Pt₈GaSi₂ (space group C2/m, #12); r²SCAN; ρλ along the worst axis: 10.8 ×10⁻¹⁶ Ω m²
Pd₂AlSn₄ (space group R3̄m, #166); r²SCAN; ρλ along the worst axis: 16.3 ×10⁻¹⁶ Ω m²
TiMo₂ (space group Fmmm, #69); r²SCAN; ρλ along the worst axis: 7.62 ×10⁻¹⁶ Ω m²
ZrTiInN (space group P3̄m1, #164); r²SCAN; ρλ along the worst axis: 44.3 ×10⁻¹⁶ Ω m²